Crystal, Space group, Functional, Result
tetragonal ZrSc₂Sn, "P4/mmm, no. 123", PET-MAD-S 1.6 (machine-learned potential), GH 32.28 GPa; Young's modulus (Voigt–Reuss–Hill average) 84.53 GPa; ΔE_mix vs. Pm3̄m Sc₃Sn and Pm3̄m Zr₃Sn 25.64 meV per atom; Poisson's ratio (Voigt–Reuss–Hill average) 0.309; aggregate compressional wave velocity VP 4.593 km s⁻¹; vt (polycrystal) 2.413 km s⁻¹
orthorhombic Hf₃V₂W₄, "Immm, no. 71", DFT (PBEsol), volume 16.7 Å³/atom